With PET-MAD, on structures that it relaxed and DFT didn't, we obtain for the (100) surface of Sc3ZrO in Cm (remark: on the Sc3Zr side of (100), next to Sc and Zr) a NH₃ dissociation final-state energy EFS (adjacent fragments, ML potential energies and geometries) of -2.91 eV.